DFT results

Compound; Theory; Remark; Energy of the segregated solute minus that at its most stable site in bulk Rh [eV]
C diffusion within the Σ5 symmetric tilt grain boundary with (310) boundary plane and [001] tilt axis in fcc Rh; r2SCAN; this method missed its lab check; -0.86